Task: estimate the r²SCAN+rVV10 result for tetragonal KCdAs in No. 129.
Answer: formation energy -0.56 eV/atom

Task: estimate the r²SCAN+rVV10 result for orthorhombic Na2Ge2Se5 in No. 33.
Answer: formation energy -0.71 eV/atom

Q: What does DFT-r2SCAN give for cubic TlTaF6 in No. 206?
A: The formation energy is -3.20 eV/atom.

Q: What does DFT-r2SCAN give for tetragonal La32Sn23 in No. 82?
A: The formation energy is -0.89 eV/atom.

Q: What does DFT-r2SCAN give for orthorhombic Pd2AlO6 in No. 60?
A: The formation energy is -1.14 eV/atom.

Task: estimate the DFT-r2SCAN result for orthorhombic TiTaMo4 in No. 65.
Answer: formation energy -0.17 eV/atom

Task: estimate the r²SCAN+rVV10 result for cubic MgIr2S4 in No. 227.
Answer: formation energy -0.79 eV/atom

Task: estimate the r²SCAN+rVV10 result for NaYTe2 in R-3m.
Answer: formation energy -1.58 eV/atom